DFT results

- Ni$_{3}$S$_{2}$(10$\bar{1}$1)/AgIn$_{5}$Se$_{8}$(001): r²SCAN+rVV10 closest atomic contact across the interface 2.37 angstrom, potential step due to the interface dipole -0.0281 eV
- P-4m2 AlInAs2(100) [zincblende (110)] on R-3 CaSnF6(01-12): r²SCAN+rVV10 W$_{sep}$ 0.705 J/m^2, closest atomic contact across the interface 1.85 angstrom, potential step due to the interface dipole 0.822 eV